DFT results

MACE-MPA-0 (machine-learned potential) run on Sc3Tl (space group Pm-3m) finished: lowest optical-branch frequency at the BZ center (negative for an imaginary mode) = 100.4 1/cm
GGA-PBEsol run on CaSnTe2 (space group P4/mmm) finished: lowest optical-branch frequency at the BZ center (negative for an imaginary mode) = 26.15 1/cm
PET-OMat-S (machine-learned potential) run on TiMnAu6 (space group C2/m) finished: lowest optical-branch frequency at the BZ center (negative for an imaginary mode) = 47.95 1/cm
PET-OMAD-S (machine-learned potential) run on Pt5InAl4 (space group P4/mmm) finished: lowest optical-branch frequency at the BZ center (negative for an imaginary mode) = 26.53 1/cm